Computed values

| Crystal | Symmetry | Case | Theory | Remark | Result |
|---|---|---|---|---|---|
| alpha-alumina | - | Cl-Si pair (Cl_O–Si_Al), charge -1, spin 1/2, about C1 symmetry, nucleus: O with 1 Si at 1.87 Å and 3 Al at 1.88 to 1.95 Å, 1.87 Å from the atom with the most spin | r2SCAN on HSE06 geometries | - | quadrupole coupling eQVzz/h of ¹⁷O -1.73 MHz; net spin on the atom (in its Voronoi cell) 0.046 electrons |
| tantalum | Im-3m, No. 229 | randomly distributed Nb_Ta substitutional defects, defect-to-lattice-site ratio 6.0:100 | r2SCAN on PBEsol geometries | - | rough share of the projected density of states at the Fermi level (on Ta) 95 %; rough share of the projected density of states at the Fermi level (on Nb) 5 % |
| fluorinated monoclinic ZrO2(-111), with 18.0 F per nm² | - | recoil ejection of F from the surface, kick along the outward normal to the F atom, which has 1 F-Zr bond to the surface and is outermost, 1.33 nm² cell at 0 K | r2SCAN molecular dynamics | not checked against measurements | outward kinetic energy left to the F once it has escaped (estimated after a recoil of 7.175 eV) 0.10 eV; outward kinetic energy left to the F once it has escaped (estimated after a recoil of 7.57 eV) 0.50 eV; outward kinetic energy left to the F once it has escaped (estimated after a recoil of 9.551 eV) 2.45 eV |
| ordered Ga0.75Al0.25P | P-43m, No. 215 | substitutional Cr on the Al site (Cr_Al), atomically ordered alloy, each species in equilibrium with its pure elemental phase | r2SCAN with HSE06 band edges | not checked against measurements | formation energy with Fermi level in mid gap 1.91 eV; most stable charge with Fermi level in mid gap 0.00 e |